DFT results

formula, symmetry, case, functional, remark, heat of formation [eV atom⁻¹]
WSeTe, "P6̄m2, no. 187", -, MACE-MPA-0+D3(BJ) (machine-learned potential), -, -0.31
GeBi₂SeTe₃, -, ultrathin sheet, LAK, doubtful: it includes the strain energy of another functional's geometry, -0.11
Fe₂CoRhN, "P4/mmm, no. 123", 2/2 superlattice, PBE, -, 0.02
MnCoAs₂P₂, "P2/m, no. 10", 1/1 superlattice, LDA, doubtful: it includes the strain energy of another functional's geometry, -0.41
TaAsP, P2/c, 2 + 2 superlattice, PET-OMAD-S (machine-learned potential), -, -0.63
Ti₄Ag₂LiCu, "P4mm, no. 99", 1/1 superlattice, PBE, -, -0.05
Ba₂AgAuBi₂, "P6̄m2, no. 187", 1/1 superlattice, optB88-vdW, -, -0.79
AgNbO3, R-3c, -, PBEsol, -, -1.93
CsSc2CAs, P4mm, -, RPBE, doubtful: it includes the strain energy of another functional's geometry, -0.53
HgZnTe₂, "P3m1, no. 156", -, LDA, -, -0.26
LiBiTiSnO₆, "R3, no. 146", 1/1 superlattice, PBEsol, -, -2.05
Sn₂S₂TeSe, "P3m1, no. 156", 1/1 superlattice, r2SCAN+D3(BJ), doubtful: it includes the strain energy of another functional's geometry, -0.37
Cd₃STeSe, "Pmm2, no. 25", 2/2 superlattice, RPBE, doubtful: it includes the strain energy of another functional's geometry, -0.53
BaSrZr₂O₆, "P4/mmm, no. 123", -, MACE-MPA-0+D3(BJ) (machine-learned potential), -, -3.45
Mo₂NiAg, "Pmm2, no. 25", -, MACE-MPA-0 (machine-learned potential), -, 0.33
RbLaZr₂O₆, "Amm2, no. 38", -, PBEsol, doubtful: it includes the strain energy of another functional's geometry, -3.26